HfZr2W3N6 [P3]; BEEF-vdW; volume per atom 11.8 Å^3/atom
C49-Si2Ti, (110) face, 10.2 Å film; HSE06; work function Φ 3.30 eV; vs experiment: Si2Ti (Fddd): work function 3.95 eV